Computed values

a-InGaZnO4 at a low density of 5.53 g/cm³, O atom (of a hydroxyl; neighbours Zn at 2.05 Å (which has 4 O), In at 2.16 Å (6 O), In at 2.57 Å (6 O); H at 0.968 Å; 0.97 Å from the defect) at interstitial H (charge +1; as a hydroxyl; nearest metals Zn at 2.4 Å, In at 2.6 Å, In at 2.7 Å, Ga at 2.9 Å and In at 3.4 Å) / r²SCAN with half a core hole (remark: such values missed their lab check; a learned potential made the glass; includes a lasting rearrangement of the glass) / O K-edge onset energy relative to that of the same atom in the defect-free cell: 2.15 eV / O K-edge XAS centroid shift vs. the same atom in the defect-free structure: 1.70 eV
tantalum disilicide (TaSi2) (space group P6_222, No. 180), substrate-free layer, 1.75 nm thick, parallel to the (0001) plane, conduction along [10-10] at 300 K, 8 atomic planes thick / r2SCAN meta-GGA (remark: not checked against measurements) / G_ball/W: 9.44 G₀/nm / ballistic conductance per unit area: 0.419 ×10¹⁵ S/m² / ballistic G/A as a fraction of the bulk value: 1.18 / conductivity ratio σ/σ_bulk assuming equal, constant relaxation times: 0.805
atomic N adsorbed on GaN(0001), with three Cl for every four top Ga atoms, coverage 0.95 per nm², reacted: NCl (with Cl from the surface, on Ga) / rev-vdW-DF2//r²SCAN+rVV10 (remark: not checked against measurements; the slab has an unscreened polarization field; other products may be lower) / energy of reactive adsorption from the gas phase, negative for exothermic adsorption: -2.16 eV
reaction Ni(CH3NC(CH3)NCH2)* → Ni* + CH3NC(CH3)NCH2* on Ni/Si-terminated NiSi(010) (axes b < a < c) / harmonic transition-state theory on r²SCAN+rVV10//rev-vdW-DF2 (remark: the same calculation in rev-vdW-DF2 missed its lab check on barriers; the barrier may be far too high, as the top wasn't joined to the reactant; no saddle, as the path falls straight to the products) / log10(k1/s⁻¹), forward step, T = 200 °C: 7.5 / log10(k1/s⁻¹), forward step, T = 300 °C: 8.3 / log10(k1/s⁻¹), forward step, T = 400 °C: 8.8 / log₁₀(k_−1/s⁻¹), reverse step, per site with θ = 1 for each reacting adsorbate, T = 300 °C: 7.8